At the DFT (r2SCAN) level, Ba3SrSnS5 [Cm, monoclinic] shows a formation energy per atom of -2.0 eV per atom. At the DFT (LDA) level, a freestanding sheet of TaMoSe3Te [Cm, monoclinic] (2 ML) shows a work function Φ of 5.5 eV. At the DFT (LDA) level, the (11-20) surface of FeCoNi3 [R3m] (4.9 Å film) shows a work function Φ of 4.3 eV. At the DFT-PBEsol level, Te_Br (site 2 of 2) in KTl2Br3 [C2/m, monoclinic] (sublattice concentration 1/15) shows a cell spin magnetic moment of 1 μ_B and a highest spin moment of any atom of 0.331 μ_B. According to HSEsol, Ni7Ag2 [P-31m] has a DOS within ~0.4 eV of EF of 0.346 states/eV per atom, a spin polarization ratio near the Fermi energy of -48.43 % and a highest spin moment of any atom of 0.919 μ_B. At the DFT-PBEsol level, Zn5Te2SSe2 [P1, triclinic] shows a formation energy per atom of -0.6 eV per atom. According to DFT (LDA), a (11-20)-oriented surface of B5PAs3Sb [R3m, rhombohedral] (3.4 Å thick layer) has a conduction band minimum below the vacuum level of 4.3 eV. According to hybrid DFT (HSE06), a (110)-oriented surface of Y4NbN5 [I4, tetragonal] (10.6 Å thick layer) has a work function Φ of 2.2 eV. At the HISS level, MnFe2Pt2Ni5 [C2/m] shows a DOS within ~0.4 eV of EF of 0.246 states/eV per atom, a spin polarization ratio near the Fermi energy of -28.68 % and a highest spin moment of any atom of 3.959 μ_B. According to DFT (r2SCAN), Pt_Mo in 2H-molybdenum disulphide (sublattice concentration 1/8) (remark: doubtful: it includes the strain energy of another functional's geometry) has a substitution energy E_sub of 4.6 eV. At the PBEsol+DMFT level, F_O (next to 3 Na, 2 Ni and 1 Pb) in Na2NiPbO4 [P2/m, monoclinic] (with 12.5% fluorine) shows a maximum dynamically screened moment of a d shell in the paramagnetic state of 1.895 μ_B and a largest instantaneous d-shell magnetic moment of 1.927 μ_B. According to DFT-PBEsol, Si_P (site 2 of 3) in Ga4NP3 [R3m, rhombohedral] (sublattice concentration 1/12) (remark: doubtful: the moment doesn't fit the electron count, so bands are partly filled on this k-mesh) has a cell spin magnetic moment of 0.688 μ_B and a highest spin moment of any atom of 0.099 μ_B.